Within r2SCAN+D3(BJ), tetragonal hafnium nitride iodide in P4/nmm (fixed ThNI cell) (remark: without LO-TO splitting) is found to have a maximum zone-center phonon frequency (no LO-TO splitting) of 536 cm^-1.

Within r2SCAN, CdLa2 in Cmcm (remark: without LO-TO splitting) is found to have a maximum zone-center phonon frequency (no LO-TO splitting) of 106 cm^-1.

PdGe in P213 was studied in PBEsol (remark: without LO-TO splitting), where its maximum zone-center phonon frequency (no LO-TO splitting) equals 182 cm^-1.

tetragonal SnSi5 in I-4m2 (+1.2% [110] uniaxial strain) was studied in r2SCAN (remark: without LO-TO splitting), where its maximum zone-center phonon frequency (no LO-TO splitting) equals 480 cm^-1.

orthorhombic dicopper tin trisulfide in Imm2 was studied in HSE03 (remark: without LO-TO splitting), where its maximum zone-center phonon frequency (no LO-TO splitting) equals 368 cm^-1.

Within PET-MAD-S 1.6 (machine-learned potential), monoclinic CdCu2SiSeTe3 in Cm (-2% [100] uniaxial strain) (remark: without LO-TO splitting) is found to have a maximum zone-center phonon frequency (no LO-TO splitting) of 365 cm^-1.

rhombohedral Ge2Bi2STe4 in R3m was studied in rVV10 (remark: without LO-TO splitting), where its maximum zone-center phonon frequency (no LO-TO splitting) equals 188 cm^-1.

Within PBEsol, tetragonal TlMgRbF4 in I4mm (remark: without LO-TO splitting) is found to have a maximum zone-center phonon frequency (no LO-TO splitting) of 430 cm^-1.